Calculated properties

According to HSE06 hybrid DFT, the (100) face of Au-Ag-In compound Au2AgIn [I-4m2, #119] (6.1 Å film) (remark: doubtful: it includes the strain energy of another functional's geometry) has a surface energy γ of 0.89 J m-2.
According to r2SCAN meta-GGA, the (100) face of silver nickelate [C2/m, #12] (15.6 Å film) has a magnetic moment per atom of 0.25 μB per atom.
At the r2SCAN meta-GGA level, chromium dibromide [P4_2/mnm, #136] shows an average volume per atom of 28.3 Å^3/atom.
According to HISS, the (100) face of La-Cu-In compound LaCuIn2 [Cmcm, #63] (9.0 Å film) has a N(E) within ~0.2 eV of EF of 0.387 states/eV per atom.
At the r2SCAN meta-GGA level, a neutral vanadium vacancy defect (Va_V) (next to 8 V) in V-W compound V3W [Fm-3m, #225] (32-atom cell, W-rich) shows a formation energy E_f of 3.09 eV.
At the DFT (PBEsol) level, the (110) face of V-W-Cr compound V3WCr [C2/m, #12] (8.7 Å film) shows a work function φ of 3.94 eV.
At the r²SCAN+SOC level, the V-W-Mo-Ru compound VWMoRu [F-43m, #216] shows a formation energy from the elements of -0.08 eV/atom.
At the DFT (PBEsol) level, a neutral arsenic vacancy defect (Vac_As) (site 2 of 6) in Al6 As6 Ga1 P1 [R3m, #160] (42-atom cell) (remark: doubtful: the moment doesn't fit the electron count, so bands are partly filled on this k-mesh) shows a total spin moment per cell of 0.753 μB and a max. atomic spin moment ms of 0.083 μB.
According to r2SCAN meta-GGA, palladium-site copper (Cu_Pd) (next to 2 Ga, 8 Pd and 2 Zr) in Zr-Pd-Ga compound ZrPd6Ga [P4/mmm, #123] (1 in 24) has a substitution energy E_sub of 0.37 eV.
At the r²SCAN+D3(BJ)-ATM level, Sc11Ti2Cu13O26 (scandium titanium copper oxide) [P-1, #2] (close pair) (remark: doubtful: it includes the strain energy of another functional's geometry) shows a pair association energy (negative favors association) of -0.589 eV.
At the r2SCAN meta-GGA level, Cs2 Ge1 Se4 [P-1, #2] shows a lattice constant a of 7.744 Å, a unit-cell parameter b of 8.660 Å and a unit-cell edge length c of 9.814 Å.
According to PBE0, zinc-site gallium (Ga_Zn) in As1 H1 Rb2 Zn1 [P2_1/m, #11] (1 in 6) has a theoretical width of the largest electronic gap close to EF of 1.711 eV, a theoretical energy of the lowest unoccupied state relative to the highest occupied state of 1.711 eV, a total spin moment per cell of 1 μB and a max. atomic spin moment ms of 0.192 μB.
At the optPBE-vdW level, As6 S1 Se1 Sn8 [Immm, #71] (remark: doubtful: it includes the strain energy of another functional's geometry) shows a formation energy from the elements of -0.13 eV/atom.
At the HSE06 hybrid DFT level, the (11-20) surface of Zr2N2Te [P63/mmc] (3.7 Å film) (remark: doubtful: it includes the strain energy of another functional's geometry) shows a surface energy γ of 0.98 J m-2.
According to AM05, hafnium-site palladium (Pd_Hf) in Th3P4-type hafnium(IV) nitride (8.33% Pd) has a theoretical energy of the lowest unoccupied state relative to the highest occupied state of 0.000 eV.
At the PET-MAD-S 1.6 (machine-learned potential) level, a neutral S vacancy in Pb6S2Se3Te [P-3m1] (36-atom cell, from the pure elements) shows a formation energy E_f of 2.74 eV.